* reaction Ir(MeCp)(cod)* → Ir(cyclo[CH2CH2CHCHCH2CHCHCH])(MeCp)* + H* on Ir(100), cod: 1,5-cyclooctadiene: harmonic transition-state theory on rev-vdW-DF2 (remark: this method missed its lab check on barriers; an adsorbate's ring lies on the surface, and has nearly left its metal; close to its periodic image, so may depend on the cell's size) log10 of the backward rate constant in s⁻¹ (300 °C, per site at unit coverages) -21.2
* reaction H2* → 2 H* on Ru/Si-terminated CsCl-type RuSi(110) precovered with 14.4 Si per nm², 0.97 nm² cell: harmonic transition-state theory on RPBE//rev-vdW-DF2 (remark: the surface itself rearranges) log10 of the backward rate constant in s⁻¹ (300 °C, per site at unit coverages) 1.2
* the reaction Si2H6* → 2 SiH3* on Si-terminated NiSi2(111) precovered with 1.7 PF3 per nm², 1.15 nm² cell: harmonic transition-state theory on r2SCAN+rVV10//rev-vdW-DF2 (remark: the same calculation in rev-vdW-DF2 missed its lab check on clean surfaces' barriers; an adsorbed state may be short-lived; only an estimate, as no saddle converged) log10 of the backward rate constant in s⁻¹ (300 °C, per site at unit coverages) -6.0
* the reaction Rh(MeCp)* + O* → Rh* + cyclo[C(CH3)(O)CHCHCHCH]* on Rh(100): harmonic transition-state theory on RPBE//rev-vdW-DF2 (remark: the saddle is only one stage's, and another may be higher; DFT didn't follow the whole path) log10 of the backward rate constant in s⁻¹ (300 °C, per site at unit coverages) 3.8
* reaction W(cyclo[CCHCHCHCHCH])* → W* + cyclo[CCHCHCHCHCH]* on Si-terminated tetragonal WSi2(112) precovered with 14.5 Si per nm², 1.24 nm² cell: harmonic transition-state theory on optB88-vdW//rev-vdW-DF2 (remark: the same calculation in rev-vdW-DF2 missed its lab check on clean surfaces' barriers; an adsorbed state may be short-lived; the surface itself rearranges; the layer rearranges into a lower form than its reference; the search may have missed a lower arrangement of the layer) log10 of the backward rate constant in s⁻¹ (300 °C, per site at unit coverages) 4.2
* surface reaction CH₃CH₂I* → CH₃CHI* + H* over Ru(0001) at a Me-amd coverage of 3.1 per nm², 1.59 nm² cell, Me-amd: N,N'-dimethylacetamidinate: harmonic transition-state theory on RPBE//rev-vdW-DF2 (remark: the barrier may be too high, as the path starts above the reactants' lowest state; further bonds break past the saddle) log10 of the backward rate constant in s⁻¹ (300 °C, per site at unit coverages) 9.7, log10 of the reaction probability per collision from the gas (300 °C, if the layer doesn't block it) -34.4
* SiH₂I₂(ads) → SiHI₂(ads) + H(ads) on C54 TiSi₂(111) (Si termination, N(CH₃)₂ precoverage 3.7 nm⁻²), 1.36 nm² cell: harmonic transition-state theory on optB88-vdW//rev-vdW-DF2 (remark: the same calculation in rev-vdW-DF2 missed its lab check on clean surfaces' barriers; the layer rearranges into a higher form than its reference, and a lower one may exist) log10 of the backward rate constant in s⁻¹ (300 °C, per site at unit coverages) 1.9
* the reaction SiCl4* → SiCl3* + Cl* on Si-terminated Mo3Si(110) precovered with 8.9 C per nm², 1.35 nm² cell: harmonic transition-state theory on RPBE//rev-vdW-DF2 (remark: the surface itself rearranges; an adsorbed state may be short-lived; may include a further rebuilding of the surface; a lower path may have been missed) log10 of the backward rate constant in s⁻¹ (300 °C, per site at unit coverages) -4.9
* Si₂H₆* → SiH₃SiH₂* + H* on Co/Si-terminated CoSi(100) with 3.4 preadsorbed CO per nm², 1.17 nm² cell: harmonic transition-state theory on optB88-vdW//rev-vdW-DF2 (remark: the same calculation in rev-vdW-DF2 missed its lab check on clean surfaces' barriers; no saddle was found on the path) log10 of the backward rate constant in s⁻¹ (300 °C, per site at unit coverages) 9.9, log10 of the reaction probability per collision from the gas (300 °C, if the layer doesn't block it) 0.0
* reaction SiH3CH3* → SiH2CH3* + H* on Si-terminated IrSi(011) (axes b < a < c) precovered with 8.9 CH3 per nm², 1.57 nm² cell: harmonic transition-state theory on RPBE//rev-vdW-DF2 (remark: the layer has a lower arrangement that the search missed; counts from the reactant's rearranged layer; the top may be too high, as its layer is in a higher form than the reactant's) log10 of the backward rate constant in s⁻¹ (300 °C, per site at unit coverages) -10.0, log10 of the reaction probability per collision from the gas (300 °C, if the layer doesn't block it) -31.4
* reaction SiH3CH3* → CH3* + SiH3* on Si-terminated TaSi2(10-12) precovered with 7.9 CH3 per nm², 1.53 nm² cell: harmonic transition-state theory on rev-vdW-DF2 (remark: this method missed its lab check on clean surfaces' barriers; the surface itself rearranges; the layer rearranges into a higher form than its reference, and a lower one may exist; the layer has a lower arrangement that the search missed; the barrier may be too high, as the path starts above the reactants' lowest state; counts from the reactant's rearranged layer; the top may be too high, as its layer is in a higher form than the reactant's; further bonds break past the saddle) log10 of the backward rate constant in s⁻¹ (300 °C, per site at unit coverages) -4.1
* reaction CoCp2* + O* → Co(cyclo[CCHCHCHCH])(Cp)* + OH* on Co(0001): harmonic transition-state theory on rev-vdW-DF2 (remark: this method missed its lab check on barriers; an adsorbate's ring lies on the surface, and has nearly left its metal) log10 of the backward rate constant in s⁻¹ (300 °C, per site at unit coverages) -5.1
* PF₂* → PF* + F* on the Al-terminated NiAl(100) surface: harmonic transition-state theory on rev-vdW-DF2 (remark: this method missed its lab check on barriers; further bonds break past the saddle) log10 of the backward rate constant in s⁻¹ (300 °C, per site at unit coverages) 3.0
* HCOOH* → COOH* + H* on Mo(321) precovered with 5.4 I/nm², 1.11 nm² cell: harmonic transition-state theory on RPBE//rev-vdW-DF2 (remark: the layer rearranges into a higher form than its reference, and a lower one may exist; no saddle, as the path falls straight to the products) log10 of the backward rate constant in s⁻¹ (300 °C, per site at unit coverages) 6.5
* TaN(101̄1) surface reaction Ta(CH₃O)₄(NH₂)* → Ta(CH₃O)₄(NH)* + H* (ε phase, N-terminated slab): harmonic transition-state theory on optB88-vdW//rev-vdW-DF2 (remark: the same calculation in rev-vdW-DF2 missed its lab check on barriers) log10 of the backward rate constant in s⁻¹ (300 °C, per site at unit coverages) -4.3
* the reaction SiC(CH3)(NCH3)2* → Me-amd* + Si* on Ni/Si-terminated NiSi(010) (axes b < a < c), Me-amd: N,N'-dimethylacetamidinate: harmonic transition-state theory on rev-vdW-DF2 (remark: this method missed its lab check on barriers) log10 of the backward rate constant in s⁻¹ (300 °C, per site at unit coverages) 0.9
* CH₃C(CH₂)N* dissociation to CH₃CN* and CH₂* on the Si-terminated CoSi₂(111) surface at a precoverage of 5.4 N nm⁻², 1.12 nm² cell: harmonic transition-state theory on r2SCAN+rVV10//rev-vdW-DF2 (remark: the same calculation in rev-vdW-DF2 missed its lab check on clean surfaces' barriers; the surface itself rearranges; the layer rearranges into a lower form than its reference; the layer has a lower arrangement that the search missed; the barrier may be too high, as the path starts above the reactants' lowest state; may include a further rebuilding of the surface; the layer is metastable) log10 of the backward rate constant in s⁻¹ (300 °C, per site at unit coverages) 0.4
* the reaction CO* → C* + O* on Si-terminated NbSi2(10-12) precovered with 13.7 Si per nm², 1.53 nm² cell: harmonic transition-state theory on r2SCAN+rVV10//rev-vdW-DF2 (remark: the same calculation in rev-vdW-DF2 missed its lab check on clean surfaces' barriers; the layer has a lower arrangement that the search missed; the surface itself rearranges) log10 of the backward rate constant in s⁻¹ (300 °C, per site at unit coverages) -7.5, log10 of the reaction probability per collision from the gas (300 °C) -0.1
* the reaction Al(CH3)3* + RuF5* → Al(CH3)3F* + RuF4* on Al/Ru-terminated RuAl(110): harmonic transition-state theory on RPBE//rev-vdW-DF2 (remark: a bond is so stretched that an adsorbate may be little more than its pieces; only an estimate, as no saddle converged) log10 of the backward rate constant in s⁻¹ (300 °C, per site at unit coverages) -4.1
* NH₃* + Br* → NH₂* + HBr* on ScSi(010) (axes c < a < b) with mixed Sc/Si termination: harmonic transition-state theory on optB88-vdW//rev-vdW-DF2 (remark: the same calculation in rev-vdW-DF2 missed its lab check on barriers) log10 of the backward rate constant in s⁻¹ (300 °C, per site at unit coverages) 7.4
* AlH(CH₃)₂* → AlH(CH₃)* + CH₃* step on a mixed Al/Co-terminated CoAl(110) slab carrying 6.6 co-adsorbed Cl per nm², 0.91 nm² cell: harmonic transition-state theory on rev-vdW-DF2 (remark: this method missed its lab check on clean surfaces' barriers; a bond is so stretched that an adsorbate may be little more than its pieces; an adsorbed state may be short-lived; the barrier may be too high, as the path starts above the reactants' lowest state; further bonds break past the saddle) log10 of the backward rate constant in s⁻¹ (300 °C, per site at unit coverages) 7.0
* reaction Hf(MeCp)2* → Hf(cyclo[C(CH2)CHCHCHCH])(MeCp)* + H* on Si-terminated HfSi(210) (axes b < c < a): harmonic transition-state theory on r2SCAN+rVV10//rev-vdW-DF2 (remark: the same calculation in rev-vdW-DF2 missed its lab check on barriers; an adsorbate's ring lies on the surface, and has nearly left its metal; the barrier may be too low, as DFT didn't follow the whole path) log10 of the backward rate constant in s⁻¹ (300 °C, per site at unit coverages) 2.7